LDA+SOC predicts that Y2FeAu (P4/mmm, no. 123) (+0.75% biaxial strain in the (001) plane) has an electronic DOS in a window of about ±0.2 eV centered on the Fermi energy of 0.745 states/eV per atom and a magnitude of the largest atomic orbital magnetic moment of 0.007 μB.
PBEsol predicts that Mg2PtO4 (Cmmm, no. 65) has a cell volume per atom of 11.1 Å³ per atom.
LDA gives BaVSbO6 (P312, no. 149) (remark: doubtful: it includes the strain energy of another functional's geometry) a ΔHf of -2.48 eV per atom.
SCAN+rVV10 gives Ta15Ru (Pm-3m, no. 221) (at 5 GPa) an electronic DOS in a window of about ±0.4 eV centered on the Fermi energy of 1.117 states/eV per atom.
HSE06 predicts that SrMg2Pt (Cmcm, no. 63) has a theoretical band-gap energy of 0.00 eV.
PBEsol predicts that Cs4AsI (P4/mmm, no. 123) (P2/m order with 67% unlike pairs) has a cell volume per atom of 55.0 Å³ per atom.
TM gives In3Se3S (R-3m, no. 166) an electronic DOS in a window of about ±0.4 eV centered on the Fermi energy of 0.324 states/eV per atom.
MEAM (force field) gives TiAl3-type VPt3 (+1.2% biaxial strain in the (001) plane) an energy relative to the unstrained structure of 6.031 meV per atom and a direction-averaged in-plane stress σip (positive for tension) of 5.897 GPa.